When acac* + H$_2$O* → Hacac* + OH* on Rh(100) (Hacac: acetylacetone (enol), acac: acetylacetonate) is calculated with r2SCAN+rVV10//rev-vdW-DF2 (remark: not checked against measurements), the reaction energy (each species adsorbed separately) is -0.41 eV.

We ran transition-state theory on HSE06-D3(BJ)//r2SCAN+rVV10 on the reaction AlCl3(g) → AlCl2* + Cl* (dissociative adsorption; the two halves go to the two atoms of one dimer) at whichever two nearby dimer atoms give the lowest path (bare Si and bare Si) on clean Si(001)-2×1 (2.36 nm² cell) (remark: r2SCAN+rVV10 missed its lab check on barriers; the saddle may be that of another motion) and found that its log10 of the rate constant of crossing the barrier in s⁻¹ (from the adsorbed state, 400 °C) is 10.8, its log10 of the rate constant of crossing the barrier in s⁻¹ (from the adsorbed state, 600 °C) is 11.2, its log10 of the rate constant of crossing the barrier in s⁻¹ (from the adsorbed state, 800 °C) is 11.4 and its log10 of the rate constant of crossing the barrier in s⁻¹ (from the adsorbed state, 1000 °C) is 11.5.

We ran HSE06 ΔSCF on r2SCAN+rVV10 geometries on an N atom (in C8H23N4Ta; bonded to 2 C and Ta; accepting an H bond from O; one of 3 alike) of the adsorbed product of the step O-Ta(NMe2)4* + H → O-Ta(NMe2)3(NMeCH2)* + H2 (earlier: Ta(NMe2)5 binds at O-H and loses NMe2 as HNMe2) on α-cristobalite SiO2(101) with 4.9 single silanols per nm² (coverage 0.61 per nm²) (remark: not checked against measurements; the product may have lower forms) and found that its core-level N 1s binding-energy shift (relative to N bonded to 2 C and Ta in gaseous Ta(NMe2)5, a mean over 5 such atoms) is 0.62 eV.

When La on Zr's site next to interstitial H in monoclinic ZrO2 (P21/c) (charge +1, spin 1/2, about C1 symmetry, nucleus: Zr with 7 O at 2.01 to 2.37 Å, 2.13 Å from the atom with the most spin) is calculated with r2SCAN on HSE06 geometries (remark: a lower, rearranged state exists; the isotropic part is numerically unsure by about 3 MHz; the isotropic part lacks core polarization; in a test radical the isotropic part was over 25% off the all-electron value), the isotropic ⁹¹Zr hyperfine coupling a is 11.7 MHz.

When thermal ALD of Ru on Ru(10$\bar{1}$1) using Ru(DMPD)2 and NH$_3$ (doses: 10 Pa for 2 s then 100 Pa for 10 s, with 5 s purges, dmpd: 2,4-dimethylpentadienyl) is calculated with a mean-field microkinetic model on optB88-vdW//rev-vdW-DF2 (worse than guessing on published processes) (remark: this model missed its lab check; the model has no sink for the precursor's carbon, so any that stays limits growth; no sign that the precursor is stable), the highest temperature of the ALD window (scanned from 50 to 400 °C) is 400 °C.

When interstitial H in InAlP2 (P-4m2) is calculated with G₀W₀@r2SCAN + r2SCAN relaxation energies (remark: a lower state may be missing; not converged with the cell's size; not checked against measurements), the transition level above valence band (+1/-1) is 1.30 eV.

When a C atom (bonded to H, N and C; one of 2 alike) of intact adsorbed pyrrole on clean anatase-TiO$_2$(101) slab (coverage 0.86 per nm²) is calculated with PBEsol ΔSCF on r2SCAN+rVV10 geometries, the core-level C 1s binding energy (from the vacuum level of the adsorbate-free surface, calibrated to one measured line) is 290.39 eV.

We ran r2SCAN on HSE06 geometries on B on Si's site next to Ga on Si's site in 4H-SiC (P63mc) (4H polytype, charge -1, spin 1/2, on the hexagonal site of Si and the hexagonal site of Si, about C1 symmetry, nucleus: Si with 4 C at 1.89 to 1.90 Å, 1.89 Å from the atom with the most spin) (remark: the isotropic part lacks core polarization) and found that its isotropic ²⁹Si hyperfine coupling a is 21.1 MHz and its axial ²⁹Si hyperfine coupling b (A∥ = a + 2b) is -1.26 MHz.

When Hf substituting for Si near the interface of orthorhombic-phase Hf$_{0.5}$Zr$_{0.5}$O$_2$(100) on amorphous SiO$_2$ (1.2 Å into the amorphous SiO2 from interface 2, at a site bonded to 4 O) is calculated with DFT-HSE06 (remark: one site in one model; its rebonding leaves an atom further out short of a bond; this method missed its lab check), the isotropic O-17 hyperfine coupling of the atom with the most spin (charge state +1) is -59.3 MHz.

We ran r2SCAN ΔSCF on r2SCAN+rVV10 geometries on a C atom (bonded to 3 H and N; one of 6 alike) of intact adsorbed HfCp(NMe2)3 on adsorbate-free hexagonal La$_2$O$_3$(0001) (coverage 0.83 per nm²) (remark: not checked against measurements) and found that its initial-state part of the C 1s shift (relative to C bonded to 3 H and N in gaseous HfCp(NMe2)3) is 0.44 eV.

We ran DFT-r2SCAN on the V_Nb–N complex in cubic niobium carbide (Fm$\bar{3}$m) (N next to 5 Nb, host C displaced off the lattice sites) and found that its vibrational energy ħω of N in the fixed host (lowest of three modes) is 52 meV, its vibrational energy ħω of N in the fixed host (middle of three modes) is 54 meV and its vibrational energy ħω of N in the fixed host (highest of three modes) is 55 meV.

We ran r2SCAN with a full core hole on an O atom (neighbours Ga at 1.81 Å (which has 4 O), In at 2.15 Å (6 O), In at 2.15 Å (6 O)) in amorphous InGaO_x (In/Ga = 1/5) (defect-free, quenched sample 5, 1 eV broadening, energy scale calibrated to ZnO's measured peak) (remark: not checked against measurements; a learned potential made the glass) and found that its peak cross-section of the O K-edge absorption (1st of 3 peaks) is 1.26 Mb, its peak cross-section of the O K-edge absorption (2nd of 3 peaks) is 0.79 Mb and its peak cross-section of the O K-edge absorption (3rd of 3 peaks) is 0.86 Mb.

We ran DFT-PBEsol on Ti on Sc's site next to a vacancy of Sc in cubic Sc2O3 (Ia-3) (in the lowest form on its migration path) (remark: a rival form or path lies close; not checked against measurements) and found that its lowest principal value of the elastic dipole (positive if it expands the crystal) (charge -2, Fermi level at the valence band top) is -1.9 eV, its middle principal value of the elastic dipole (positive if it expands the crystal) (charge -2, Fermi level at the valence band top) is 1.1 eV and its highest principal value of the elastic dipole (positive if it expands the crystal) (charge -2, Fermi level at the valence band top) is 7.1 eV.

When a substrate-free layer, 1.7 nm thick, parallel to the (10$\bar{1}$0) plane of hexagonal cobalt (P6$_3$/mmc) (16 atomic layers, both faces Co-terminated and cut 0.71 Å above the next layer, 300 K, current along [0001]) is calculated with DFT-PBEsol (remark: not checked against measurements), the ballistic conductance per width is 23.5 G₀/nm, the ballistic conductance per cross-sectional area is 1.07 ×10¹⁵ S/m², the ratio to the bulk's ballistic conductance per area is 0.771, the ratio to the bulk's conductivity (at the same constant relaxation time) is 0.653 and the share of the ballistic conductance in the majority spin channel is 34 %.

We ran r2SCAN+rVV10 on a single Pt adatom on the Zn(0001) surface (remark: this method missed its lab check on metal adatoms; the adatom is metastable, as it's lower once it enters or rearranges the surface) and found that its adsorption energy from the free atom (negative if bound) is -4.708 eV.

When the reaction O-H* + BEt3 → O-BEt2* + C2H6 (first ligand exchange) on hydroxylated Al$_2$O$_3$(0001) of the α phase, with 15.3 bridging OH groups per nm² (1.37 nm² cell) is calculated with HSE06-D3(BJ)//r2SCAN+rVV10 (remark: other bonds change too), the theoretical gap of the thin slab with its surface states (at the transition state) is 5.11 eV, the theoretical gap of the thin slab with its surface states (after the step, with any gaseous product gone) is 5.57 eV, the highest occupied level of the slab (after the step, with any gaseous product gone, relative to vacuum) is -6.40 eV and the lowest unoccupied level of the slab (after the step, with any gaseous product gone, relative to vacuum) is -0.84 eV.

When Zr diffusing by the vacancy mechanism in cubic rhodium aluminide (Pm$\bar{3}$m) (on Al's site, paired with a vacancy of Al) is calculated with optB86b-vdW on r2SCAN geometries (remark: not checked against measurements), the solute-vacancy binding energy (positive if they attract) is 0.13 eV.

We ran HSE06 on r2SCAN geometries on an O atom (bonded to 2 In and 1 Ga at 1.87 to 2.19 Å) in amorphous InGaO_x (In/Ga = 2/1) (defect-free, quenched sample 5) (remark: such values missed their lab check; a learned potential made the glass) and found that its quadrupole coupling C_Q of ¹⁷O is 4.66 MHz.

We ran PBEsol on r2SCAN geometries on a Na dopant on a Ta site (Na$_{Ta}$) in trigonal ditantalum nitride (P$\bar{3}$1m) (rich limits set by the pure elements or spontaneous vacancies, ignoring other compounds) (remark: not checked against measurements) and found that its solution energy (Ta-rich, Na from bulk Na) is 2.58 eV and its solution energy (N-rich, Na from bulk Na) is 0.99 eV.

We ran DFT-r2SCAN on a Hf dopant on an Al site neighboring H in an interstitial position (Hf$_{Al}$–H$_{i}$) in rhombohedral perovskite lanthanum aluminate (charge 0, C1 symmetry, local vibrational mode: the 2nd highest of 3 found about its light atoms) and found that its harmonic wavenumber is 1450 cm-1 and its harmonic wavenumber (D in place of the defect's H) is 1035 cm-1.

We ran rev-vdW-DF2//r2SCAN+rVV10 on the reaction H2O → OH* + H* (dissociative adsorption) on bare Ge(100) showing the p(2×2) buckled-dimer structure (1.28 nm² cell) (remark: r2SCAN+rVV10 missed its lab check on barriers) and found that its activation barrier (from the adsorbed state) is 0.75 eV, its transition-state energy (relative to the separated reactants) is 0.27 eV and its reverse barrier is 1.00 eV.

When an ordered monolayer of the amine C4H11N (R-NH2 → RNH2*, R = butyl) on (110) face of bare niobium (3.72 molecules per nm², 2 per cell) is calculated with rev-vdW-DF2 (remark: this kind of calculation missed its lab check; such tilts were far too large), the mean tilt of the tails from the surface normal is 58 degrees.

When Mg on Hf's site next to Sc on Hf's site in monoclinic HfO2 (P21/c) (charge 0, spin 1/2, about C1 symmetry, nucleus: Sc with 7 O at 2.10 to 2.28 Å, part of the defect, 2.28 Å from the atom with the most spin) is calculated with PBEsol on HSE06 geometries (remark: not checked against measurements), the quadrupole coupling eQVzz/h of ⁴⁵Sc is -16.0 MHz.

We ran PBEsol ΔSCF on HSE06 geometries on an Al atom (bonded to 4 O at 1.74 to 1.83 Å; 2.9 Å from the defect's centre; 1.7 Å into the amorphous Al2O3 from the interface) at an O vacancy (charge +2; 0.9 Å into the amorphous Al2O3 from the interface) in a stack of all-amorphous ZrO$_2$-on-Al$_2$O$_3$ stack (remark: atoms' shifts narrowly missed their lab check; one small model of the interface; includes a wider rearrangement of the stack; atoms move off their sites; the frozen core made Al's shifts 12% off in test molecules) and found that its core-level Al 2p binding-energy shift (relative to the same atom without the defect) is 0.46 eV, its initial-state part of the Al 2p shift (relative to the same atom without the defect) is 0.40 eV and its final-state (screening) part of the Al 2p shift (relative to the same atom without the defect) is 0.06 eV.

When one V atom on substrate-free monolayer 1H-MoSe$_2$ with a Mo-centred vacancy including three of its first-shell Se atoms (cut from the top face) (where it lands from above) is calculated with r2SCAN+rVV10, the Bader charge of V is 1.09 e, the Hirshfeld moment of V is 1.02 μB, the net spin moment is 1 μB, the shortest V-Se distance is 2.43 Å and the shortest V-Mo distance is 2.65 Å.

We ran ωB97M-V/SMD//B3LYP-D4 on the aqueous cleavage of the Hf-N bond of HfF3-NHHf(OH)3 (a cluster model of the oxidised surface of a nitride of Hf) by H3PO4 (3 further explicit waters, etchant at 1 mol/L, a path on which the metal first binds the new group) (remark: this method missed its lab check; the metal has fewer neighbors than in many solids, so may react far more easily than its film; the metal may hold too few waters; ωB97M-V's barriers on metals are below measured ones; forms with a further bridge, which can be much lower, were left out) and found that its Gibbs energy barrier at 25 °C (largest rise from the reactants or any minimum reached first) is 67.4 kJ/mol and its log10 of the Eyring rate per bond in s⁻¹ (25 °C, 1 mol/L of etchant) is 1.0.

We ran LAK with a full core hole on r2SCAN geometries on an O atom (neighbours Ga at 1.84 Å (which has 4 O), Zn at 2.04 Å (5 O), Zn at 2.17 Å (4 O), In at 2.22 Å (4 O); 2.71 Å from the defect) at an O vacancy (charge 0; the missing O was bonded to 2 In and 2 Zn; nearest metals In at 1.6 Å, In at 1.8 Å, Zn at 2.3 Å, Zn at 2.5 Å and Zn at 3.2 Å) in amorphous In-Ga-Zn-O (In:Ga:Zn = 3:1:1) (1 eV broadening, energy scale calibrated to ZnO's measured peak) (remark: not checked against measurements; a learned potential made the glass; includes a lasting rearrangement of the glass) and found that its peak cross-section of the O K-edge absorption (1st of 3 peaks) is 0.96 Mb, its peak cross-section of the O K-edge absorption (2nd of 3 peaks) is 0.74 Mb and its peak cross-section of the O K-edge absorption (3rd of 3 peaks) is 0.57 Mb.

We ran PBEsol on rescaled r2SCAN geometries on a substrate-free layer, 1.24 nm thick, parallel to the (111) plane of orthorhombic titanium disilicide (Fddd) (with a the shortest axis and c the longest, 20 atomic layers, both faces Si-terminated and cut 0.28 Å above the next Si layer, with 4.4 O atoms/nm² adsorbed in an ordered layer on the top face, 300 K, current along [1-10]) (remark: not checked against measurements; partly reconstructed from the ideal cut) and found that its ballistic conductance per width is 6.84 G₀/nm, its ballistic conductance per cross-sectional area is 0.429 ×10¹⁵ S/m², its ratio to the bulk's ballistic conductance per area is 0.687 and its ratio to the bulk's conductivity (at the same constant relaxation time) is 0.336.

When an O atom (bonded to 3 Ga; 3.28 Å from the defect) at an O vacancy (charge +2; the missing O was bonded to 3 Ga; nearest metals Ga at 2.2 Å, Ga at 2.4 Å, Ga at 2.5 Å, Ga at 2.5 Å and Ga at 2.8 Å) in amorphous GaZnO_x (Ga/Zn = 5/1) is calculated with HSE06 on r2SCAN geometries (remark: such values missed their lab check; a learned potential made the glass; includes a lasting rearrangement of the glass), the quadrupole coupling C_Q of ¹⁷O is 5.75 MHz.

We ran DFT-r2SCAN on an Ir dopant on a C site (Ir$_{C}$) in trigonal tantalum hemicarbide (P$\bar{3}$m1) (rich limits set by the pure elements or spontaneous vacancies, ignoring other compounds) (remark: not checked against measurements) and found that its solution energy (Ta-rich, Ir from bulk Ir) is 4.48 eV and its solution energy (C-rich, Ir from bulk Ir) is 6.67 eV.

When a Hf atom (bonded to 4 N, and to 2 N of the surface) of intact adsorbed Hf(NMe2)4 on bare (10$\bar{1}$0) face of AlN (coverage 0.59 per nm²) is calculated with r2SCAN ΔSCF on r2SCAN+rVV10 geometries (remark: not checked against measurements; partly dissociated, with a bond stretched by over 18%; less sure for a transition metal in a compound), the core-level Hf 4f7/2 binding-energy shift (relative to Hf bonded to 4 N in gaseous Hf(NMe2)4) is 1.31 eV, the initial-state part of the Hf 4f7/2 shift (relative to Hf bonded to 4 N in gaseous Hf(NMe2)4) is 2.55 eV and the final-state (screening) part of the Hf 4f7/2 shift (relative to Hf bonded to 4 N in gaseous Hf(NMe2)4) is -1.24 eV.

When the removal of one surface atom as NbH(g) on initially bare NbN(100), after adsorbing 20.6 H per nm² (0.78 nm² cell) is calculated with RPBE//r2SCAN+rVV10 (remark: not checked against measurements; a rebuilt layer, which a real surface needn't reach; an upper bound), the removal energy (at the easiest site found, with any ligands taken from the surface) is 7.31 eV.